Simulation summary

rev-vdW-DF2 gives CH3CH2CH2CH* → CH3CH2CH2C* + H* on Ru(10-15) a C-H distance in the transition state (breaking bond) of 1.58 Å, a magnitude of the transition state's imaginary frequency (rigid slab) of 683 cm-1, a net Bader charge on the adsorbate in the transition state of -0.40 e and a zero-point correction to the forward barrier of -0.08 eV.